- Al(SCN)S (space group P21/m): LDA, of the electrons alone, at long wavelengths optical refractive index 2.250, birefringence 0.605
- Li2AgBr3 (space group P-3m1): r2SCAN cell volume per atom 22.0 Å³ per atom
- Ra2AuHg (space group Fm-3m): linear response in PBEsol electron-phonon coupling constant λ 0.72
- vacancy-ordered double perovskite Cs2GeCl6 (space group Fm-3m): HSE06 ε_s 5.8
- SnI3Cl3 (space group P-1): an independent-particle absorption spectrum (r2SCAN+rVV10, shifted to HSE06's gap) birefringence at 589 nm 0.792, optical constant n at 589 nm 2.54, calculated optical absorption edge minus bandgap 0.21 eV
- ZrRhBi (space group F-43m): PBEsol thermal pressure coefficient at 300 K (PBEsol) 3.17 MPa/K, absolute value of the thermal pressure coefficient at 300 K (PBEsol) 3.17 MPa/K
- TaPdPt2 (space group I4/mmm): r2SCAN cell volume per atom 15.4 Å³ per atom
- K2MnSbCl (space group P4/nmm): r2SCAN+rVV10 magnetic moment per atom 0.00 μ_B/atom